{"formula": "AgS3Ta", "sg": "Cmcm", "case": "P substituting for S (4-fold site), with 8.33% phosphorus", "xc": "PBE", "cell length a [Å]": 3.366, "lattice parameter b [Å]": 14.40, "unit cell dimension c [Å]": 7.749, "⟨d⟩ from the doped site to its 4 NNs [Å]": 2.494, "volumetric strain based on volume per atom [%]": -0.568}
{"formula": "Mo4S5Se3", "sg": "P3m1", "case": "Fe substituting for Mo (site 3 of 4), 8.33% Fe", "xc": "rev-vdW-DF2", "cell length a [Å]": 3.211, "unit cell dimension c [Å]": 25.07, "⟨d⟩ from the doped site to its 6 NNs [Å]": 2.376, "volumetric strain based on volume per atom [%]": -0.718}